First-principles data

When Hf2GaBi3 (P-4m2) (at 3 GPa) is calculated with HSE06, the D(E) averaged from about 0.2 eV below to about 0.2 eV above EF is 0.310 states/eV per atom.
When Au₂PtZn₄ (R3̄m) is calculated with PBEsol, the D(E) averaged from about 0.2 eV below to about 0.2 eV above EF is 0.219 states/eV per atom, the shear modulus (VRH average) is 34.34 GPa, the Young's modulus (Voigt–Reuss–Hill average) is 94.69 GPa, the c11 is 188.1 GPa, the c12 is 121.2 GPa and the c13 is 87.98 GPa.
We ran WC on ZrPdTe₄ (P3̄m1) and found that its D(E) averaged from about 0.2 eV below to about 0.2 eV above EF is 0.359 states/eV per atom.
When TiTaCr₄ (F4̄3m) (biaxially strained by +1% in the (110) plane) is calculated with r²SCAN, the D(E) averaged from about 0.2 eV below to about 0.2 eV above EF is 0.568 states/eV per atom, the total energy per atom referenced to zero strain is 3.059 meV atom⁻¹ and the avg. in-plane stress (+ = tension) is 3.605 GPa.